Simulation summary

Task: estimate the ωB97M-V/SMD//B3LYP-D4 result for Si–Si cleavage through NH3-assisted water attack on Si(SiH3)2(OH)-SiH3 (a molecular model of silicon) in aqueous solution (1 M etchant, +3 explicit H2O, direct reaction, no adduct formed) (remark: this method missed its lab check).
Answer: gas-phase electronic energy component of the Gibbs free energy of activation at 25 °C -18.0 kJ/mol, implicit solvation contribution to the free energy barrier at 25 °C 24.2 kJ/mol, ZPE contribution to ΔG‡ at 25 °C 1.9 kJ/mol, thermal enthalpy term ΔH‡_therm of the Gibbs energy of activation at 25 °C -2.5 kJ/mol and entropic barrier −TΔS‡ at 25 °C 60.3 kJ/mol

Task: estimate the hybrid DFT (HSE06) result for La on Zr's site next to a vacancy of O in HfZrO4 (space group Pc) (polar orthorhombic phase, Hf and Zr in alternate (001) planes, charge 0, spin 1/2, on the O site with 1 Hf and 2 Zr at a mean 2.11 Å, about C1 symmetry, nucleus: O with 2 Hf at 2.05 to 2.13 Å and 1 Zr at 2.17 Å, 2.13 Å from the atom with the most spin).
Answer: ¹⁷O principal hyperfine coupling constant (smallest in magnitude) -5.66 MHz, ¹⁷O A-tensor eigenvalue of intermediate magnitude -5.82 MHz, oxygen-17 hyperfine interaction tensor eigenvalue farthest from zero -10.8 MHz and core contribution to the ¹⁷O Fermi contact term 0.87 MHz

Task: estimate the r²SCAN+rVV10//rev-vdW-DF2 result for SiH3SiH2/Si-terminated Mo3Si(110) with an Cl precoverage of 8.9 nm⁻² (lateral cell area: 1.35 nm²) (remark: the same calculation in rev-vdW-DF2 missed its lab check on clean surfaces; the layer rearranges into a higher form than its reference, and a lower one may exist; an adsorbate has partly split).
Answer: shift in adsorption energy vs. the clean surface (positive if weaker) 2.73 eV

Task: estimate the DFT (PBEsol) result for the band of the O-H stretch of weakly hydrogen-bonded OH bonded to Mg and Si (one mode per cell) at the reacting site after the step Mg-O-H* + HfCl4 → Mg-O-HfCl3* + HCl (earlier: MgCp2 binds at O-H and loses Cp as CpH, then H2O replaces the grafted group's Cp with OH, releasing CpH) on α-cristobalite SiO2(101) with 4.9 single silanols per nm² (1.6 nm² cell) (remark: not checked against measurements; the product may have lower forms).
Answer: surface-normal component of the infrared intensity per cell 420 km/mol

Task: estimate the hybrid DFT (HSE06) result for substitutional Pd on the Zn site in ZnO (charge 0, spin 1, about Cs symmetry, nucleus: Zn with 4 O at 1.97 to 1.98 Å, 3.2 Å from the atom with the most spin) (remark: the isotropic part lacks core polarization).
Answer: ⁶⁷Zn A-tensor principal value closest to zero -1.85 MHz, ⁶⁷Zn HFC tensor eigenvalue of intermediate magnitude -2.13 MHz and ⁶⁷Zn principal hyperfine coupling constant (largest in magnitude) -2.55 MHz

Task: estimate the DFT (r2SCAN) result for wurtzite-type AlN with calcium substituted on 8.33% and titanium on 8.33% of the cation sites ((0001)-oriented film at -1% epitaxial strain, biaxial, one Al40Ca4Ti4N48 special quasirandom structure, uniform switching through the hexagonal layered (h-BN-type) phase) (remark: not checked against measurements).
Answer: ferroelectric switching barrier 447.6 meV per formula unit, relative energy of the reversed state (initial state = 0, dopants not redistributed) 14.9 meV per formula unit and switched charge density along c divided by two (P_s) 131.6 μC/cm2

Task: estimate the PBEsol on HSE06 geometries result for Fe on Ti's site in rutile TiO2 (space group P42/mnm) (charge -1, spin 5/2, about D2h symmetry, nucleus: Ti with 6 O at 1.92 to 2.00 Å, 2.96 Å from the atom with the most spin, mean of 2 alike) (remark: not checked against measurements; the sign means little, as η is near 1).
Answer: quadrupole coupling constant eQV_zz/h for titanium-47 17.0 MHz

Q: What does harmonic transition-state theory on optB88-vdW//rev-vdW-DF2 give for the H2* → 2H* step on Ru(0001) precovered with N,N'-dimethylacetamidinate (Me-amd) at 3.1 per nm² (1.59 nm² cell, Me-amd: N,N'-dimethylacetamidinate) (remark: the same calculation in rev-vdW-DF2 missed its lab check on clean surfaces' barriers; no saddle was found on the path)?
A: The log10 of the reverse rate constant in s⁻¹ at 300 °C, per site at unit coverages is 6.4 and the log10(s_r) at 300 °C, with s_r the reactive sticking coefficient without blocking by the layer is -0.2.

Q: What does LAK on r²SCAN geometries give for a Ga atom (bonded to 4 O; 3.00 Å from the defect) at interstitial H (charge +1; as a hydroxyl; nearest metals Ga at 2.3 Å, Ga at 2.4 Å, Ga at 2.7 Å, Ga at 2.7 Å and Ga at 3.0 Å) in amorphous Ga2O3 (remark: such values missed their lab check; a learned potential made the glass)?
A: The C_Q(⁷¹Ga) is 14.5 MHz.

Task: estimate the r²SCAN+rVV10 result for one Ne atom on free-standing monolayer 1H-MoS2 with a vacancy of one Mo and three of its S neighbours (cut from the upper face) (at the top-side physisorption well) (remark: the defect has reconstructed, with an atom moved to another site).
Answer: height above the sheet's mid-plane 3.12 Å, distance to the centre of the defect measured parallel to the sheet 1.82 Å, net atomic charge of Ne from Bader analysis -0.02 e, shortest distance between the guest Ne and the Mo atoms of the sheet 3.80 Å, shortest distance between the guest Ne and the S atoms of the sheet 3.52 Å and largest sheet-atom displacement 0.01 Å

Task: estimate the B3LYP-D4/C-PCM result for the second intermediate in the aqueous cleavage of the Si-N bond of Si(OH)3-NHSi(NH2)3 (a cluster model of silicon nitride) by HF with H3O⁺ (3 further explicit waters, etchant at 1 mol/L, its parts already together, associative path; at this point: adduct).
Answer: r(Si–N_leaving) 2.009 Å, Si-F bond length (entering group) 1.714 Å and angle between the newly formed bond and the leaving-group bond 179 °

Task: estimate the transition-state theory with Eckart tunneling on PBE0-D3(BJ)//ωB97X-D3(BJ) result for the gas-phase addition pathway from RuOF4 + N2H4 to Ru(NH2NH)(OH)F4 (remark: not checked against measurements; needs a change of spin, so may be far slower; another path, which needs no crossing of spins, may set the rate; overstated, as the saddle lies below the reactants; may be far slower at low pressure).
Answer: log10(k_∞/cm³ molecule⁻¹ s⁻¹) at 100 °C on the triplet surface -11.9, log10(k_∞/cm³ molecule⁻¹ s⁻¹) at 200 °C on the triplet surface -12.0, log10(k_∞/cm³ molecule⁻¹ s⁻¹) at 300 °C on the triplet surface -12.0 and log10(k_∞/cm³ molecule⁻¹ s⁻¹) at 400 °C on the triplet surface -12.0

Task: estimate the PBEsol on rescaled r²SCAN geometries result for an extra Cl atom in amorphous Ta50Si20N30 (in one cell, at the highest saddle of the easiest endless path, with nearby atoms Ta 2.24, Si 2.40, Ta 2.41, N 2.51, Ta 2.54 Å away, without zero-point energy) (remark: not checked against measurements; for H in metallic glasses such barriers are mostly above the measured ones; a learned potential made the glass).
Answer: permeability activation energy E_Φ per atom referenced to Cl2(g) 3.83 eV

Task: estimate the r²SCAN on r²SCAN+rVV10 geometries result for a C atom (in C6H14N; bonded to 3 H and C; one of 4 alike) of the adsorbed product of the step SiH3(NiPr2) → SiH3* + NiPr2* on bare InAs(110) (coverage 0.64 per nm²) (remark: the product may have lower forms).
Answer: Bader atomic charge q(C) in the electronic ground state -0.02 e, net Bader charge of the core-ionized carbon atom, core-hole charge included -1.10 e, adsorbate Bader electron gain in the core-hole state (overstates charge transfer) 0.15 and range of initial-state C 1s core-level shifts among like atoms (max − min) 0.20 eV

Q: What does optB88-vdW//rev-vdW-DF2 give for CH2OH* → HCHO* + H* on Si-terminated HfSi(210) (b < c < a) (remark: not checked against measurements)?
A: The reaction energy relative to isolated adsorbed species, without coadsorbate interactions is -0.74 eV.

Task: estimate the HSE06 on r²SCAN geometries result for a Ga atom (bonded to 5 O; 3.04 Å from the defect) at an O vacancy holding one H (charge -1; as H on metal; the missing O was bonded to 1 In and 2 Ga; nearest metals In at 1.5 Å, Ga at 2.1 Å, Ga at 2.1 Å, In at 3.2 Å and Ga at 3.4 Å) in amorphous In-Ga-O with In:Ga = 2:1 (remark: such values missed their lab check; a learned potential made the glass; the structure isn't a minimum in HSE06; it may ionize in a larger cell; metals trap two of the electrons, and in HSE06 such forms are almost never as stable as charge +1).
Answer: C_Q(⁷¹Ga) 14.8 MHz

Q: What does LAK on r²SCAN geometries give for an In atom (bonded to 4 O; to 5 O without the defect; 2.49 Å from the defect) at an O vacancy (charge 0; the missing O was bonded to 3 In; nearest metals In at 1.9 Å, In at 2.0 Å, In at 2.3 Å, In at 2.5 Å and In at 3.4 Å) in amorphous-phase In2O3 (remark: such values missed their lab check, which had only other elements; a learned potential made the glass; it may ionize in a larger cell; includes a lasting rearrangement of the glass)?
A: The ¹¹⁵In quadrupolar coupling constant C_Q is -136 MHz.

Task: estimate the HISS result for a regular Si atom (as a self-trapping site) near the interface of nitrided SiO2 on Si(001) (2.8 Å from interface 1 in a-SiO2, coordinated by 2 N and 2 O) (remark: one site in one model; shallow levels aren't counted).
Answer: stable charge q for E_V ≤ E_F ≤ E_C of Si 0.00 e

Q: What does RPBE-D3//r²SCAN+rVV10 give for O3 on the clean TiO2-terminated tetragonal SrTiO3(001) surface (non-dissociative adsorption, θ = 0.83 nm⁻²) (remark: the gap nearly closes, so it's sensitive to the cell and method; the real surface's reconstruction is left out)?
A: The E_ad (negative values indicate attraction to the surface) is -0.74 eV.

Q: What does DFT (r2SCAN) give for Os dissolved in Ta2C (space group P-3m1) (chemical-potential range limited by precipitation of the pure elements or by vacancies forming spontaneously, without other compounds as competing phases) (remark: this method missed its lab check)?
A: The equilibrium E_a for Ta-vacancy-assisted diffusion from the ground-state site, Ta-rich is 8.40 eV and the activation energy for Ta-vacancy-mediated diffusion at equilibrium under C-rich conditions, referenced to the most stable site is 7.30 eV.

Q: What does hybrid DFT (HSE06) give for a substitutional Fe dopant in Ge (at the measured lattice, charge -2, spin 2, about D2d symmetry, nucleus: Ge with 4 Ge at 2.44 to 2.45 Å, 7.99 Å from the atom with the most spin, mean of 4 alike) (remark: the isotropic part lacks core polarization)?
A: The ⁷³Ge isotropic HF parameter a is -0.74 MHz and the ⁷³Ge dipolar hyperfine constant T (A∥ = a_iso + 2T) is -0.03 MHz.

Q: What does DD-PBE0 on HSE06 geometries give for a defect pair of a substitutional Te dopant and a substitutional Sb dopant in Si (charge 0, spin 1/2, about C3v symmetry, nucleus: Si with 4 Si at 2.36 Å, 4.48 Å from the atom with the most spin, mean of 3 alike) (remark: the cell is far too small for this state; the isotropic part lacks core polarization)?
A: The Si-29 contact hyperfine constant is -15.7 MHz and the A_dip(²⁹Si) (A∥ = A_iso + 2A_dip) is -0.12 MHz.

Task: estimate the r²SCAN+rVV10 result for Pca21 Al:ZrO2 (12.5% Al on the cation sublattice, 3.12% compensating V_O on the O sublattice, dopants filling adjacent (001) cation planes in sequence) (no external stress, supercell composition Zr28Al4O62) (remark: the polar phase is strongly distorted).
Answer: Bader charge of Al (average) 2.58 e, Bader charge of Zr (average) 2.69 e and Bader charge of O (average) -1.38 e

Q: What does hybrid DFT (HSE06) give for a defect pair of an O interstitial defect and antisite Si on the C sublattice in 4H-SiC (quasi-cubic (k) C site, total magnetic moment 0 μB for q = +2 and 1 μB for q = +1, metastable configuration for q = +2) (remark: one charge is never the lowest (negative U); such values missed their lab check)?
A: The Franck–Condon relaxation energy in charge state +2 after a vertical transition from charge state +1 is 1.32 eV, the HR factor, q = +2, starting at the q = +1 geometry is 31, the effective vibrational energy ħΩ of the charge +2 state along the +2/+1 configuration coordinate is 40 meV, the Franck–Condon relaxation energy in charge state +1 after a vertical transition from charge state +2 is 1.06 eV, the HR factor, q = +1, starting at the q = +2 geometry is 27 and the effective vibrational energy ħΩ of the charge +1 state along the +2/+1 configuration coordinate is 37 meV.

Task: estimate the harmonic transition-state theory on r²SCAN+rVV10//rev-vdW-DF2 result for the dissociation of adsorbed CH3CH(CH3)OH into adsorbed CH3CH(CH2)OH and H on CH2CHCH2-precovered Ir(111) (2.9 CH2CHCH2 per nm²) (lateral cell area: 1.03 nm²) (remark: the same calculation in rev-vdW-DF2 missed its lab check on clean surfaces' barriers; the layer rearranges into a higher form than its reference, and a lower one may exist; may be too fast, as any rise to the separated fragments isn't counted).
Answer: log10 of the forward rate coefficient in s⁻¹ at 200 °C 5.0, log10 of the forward rate coefficient in s⁻¹ at 300 °C 6.2 and log10 of the forward rate coefficient in s⁻¹ at 400 °C 7.1

Task: estimate the DD-RSH-CAM result for substitutional N on the Sb site in ordered AlSb0.125As0.875 (space group F-43m) (ordered phase of the alloy).
Answer: distance between N and its nearest neighbor Al in the 0 charge state 2.01 Å and distance of the N atom from the lattice site, charge 0 0.00 Å

Q: What does r²SCAN+rVV10 + harmonic transition-state theory on rescaled r²SCAN geometries and vibrations give for P migration by the interstitial mechanism in NbSi2 (space group P6222) (on the way P takes a site of Si and pushes that atom out, in the fastest direction, along [001], under 1 bar each of PH3 and H2, as if the solution stayed dilute and no compound formed) (remark: not checked against measurements; one saddle of the network is mostly a move of host atoms, with an assumed prefactor)?
A: The log₁₀[Φ/(atoms m⁻¹ s⁻¹)] at 100 °C is -25.8, the log₁₀[Φ/(atoms m⁻¹ s⁻¹)] at 400 °C is -4.3 and the log₁₀[Φ/(atoms m⁻¹ s⁻¹)] at 800 °C is 5.8.

Q: What does DFT (r2SCAN) give for N diffusion along the Σ17 (410)[001] symmetric tilt grain boundary in fcc Cu (remark: this method missed its lab check)?
A: The segregation energy relative to the most stable site in bulk Cu (negative = favourable) is -1.07 eV.

Task: estimate the DFT (LDA) result for perovskite-phase CaTiO3 with Pb occupying 1 of the Ca sites in 8 formula units (stress-free, space group Pm, pseudocubic axes a ≤ b ≤ c) (remark: not checked against measurements; the perovskite cell's tilts and polarity may come from its cation order; the cell is polar, so this may be a frozen ferroelectric's response; includes local shifts around the defects).
Answer: ionic polarisation using formal charges 6.4 μC/cm2

Q: What does RPBE//rev-vdW-DF2 give for Hf(cyclo[CCHCHCHCH])Cp(NH) adsorbed on Hf/N-terminated HfN(100) (remark: the same calculation in rev-vdW-DF2 missed its lab check)?
A: The formation energy taking Hf(s), CH4(g), NH3(g) and H2(g) as the reference states is 10.13 eV.

Task: estimate the LAK with a full core hole on r²SCAN geometries result for an O atom (neighbours Zn at 1.96 Å (which has 4 O), In at 2.18 Å (5 O), In at 2.19 Å (6 O), In at 2.20 Å (5 O); 2.42 Å from the defect) at an O vacancy (charge +2; the missing O was bonded to 2 In and 2 Zn; nearest metals Zn at 2.1 Å, In at 2.4 Å, Zn at 2.5 Å, In at 2.7 Å and In at 3.2 Å) in amorphous In-Zn-O with In:Zn = 2:1 (remark: such values missed their lab check; a learned potential made the glass).
Answer: oxygen K-edge absorption threshold shift ΔE relative to the same atom in the absence of the defect -0.47 eV and E_centroid(with defect) − E_centroid(without defect) for the same atom's O K-edge absorption -0.08 eV

Task: estimate the DD-PBE0 result for a-InGaZnO (In:Ga:Zn = 1:1:2) with one O atom replaced by F (where the host O had bonds of 1.97 Å to Zn and 2.12, 2.17 and 2.30 Å to In, Fermi level at the bottom of the conduction band, with respect to 1/2 F2 and 1/2 O2) (remark: a learned potential made the glass; not checked against measurements; one site in one model).
Answer: formation energy in charge state +1 -0.12 eV